Simulation summary

We ran DFT-HSE06 on interstitial hydrogen near the interface of a HfO2 layer on In-terminated InP(001) (6.2 Å into the InP from interface 2, the lower cation-terminated (001) face of InP against HfO2, bonded to 1 P at charge +1, bonded to 1 In at charge -1) (remark: one site in one model; a metastable level; its depth differs with its charge; this method missed its lab check) and found that its (0/-1) charge transition level above the VBM of InP is 0.94 eV, its depth of the (0/-1) level below the InP conduction band minimum is 0.38 eV, its Fermi level above the amorphous HfO2 VBM at which charge states 0 and -1 have equal formation energy is 2.46 eV and its E_CBM(a-HfO2) − ε(0/-1) is 3.10 eV.
When wurtzite Zn0.67Mg0.33O doped with Ge (4.17% of cation sites), charge-compensated by cation vacancies (4.17% of cation sites) (relaxed lattice parameters and positions (zero stress), one Zn28Mg16Ge2O48 SQS, no configurational averaging) is calculated with DFT-PBEsol (remark: not checked against measurements), the clamped static relative permittivity perpendicular to the c axis is 8.20 and the low-frequency dielectric constant for E ∥ c, clamped cell is 9.58.